Bi2OSe2 (C2/m)
functional: HSE06 hybrid DFT
calculated bandgap energy: 1.48 eV

HfMn6Ge6 (P6/mmm), (20-21) face
functional: RPBE
surface energy γ: 1.44 J m⁻²

half-Heusler TmNiSb, vacancy: Ni
functional: two-component LDA
positron fraction within 2 Å of the nickel vacancy V_Ni: 29 %

CaInCrSe4 (Imma)
functional: r2SCAN meta-GGA
crystallographic density Dx: 4.71 g/cc
energy relative to competing phases: 119 meV per atom
crystal binding energy relative to isolated atoms: 3.67 eV per atom

Ta3GaC2 (P63/mmc), (10-10) surface
functional: r2SCAN meta-GGA
r²SCAN ΔE_ads(H): -0.249 eV

BaCaPb (Pnma)
functional: r2SCAN+rVV10
magnetic moment per atom: 0.00 Bohr magnetons per atom

cotunnite HfO2 (Pnma)
functional: G₀W₀@r2SCAN
offset of the lowest direct bandgap above the fundamental bandgap in one-shot GW before excitonic corrections: 0.00 eV

ZnMo2O7 (P21)
functional: r2SCAN meta-GGA
shear modulus G: 15 GPa
E-modulus: 33 GPa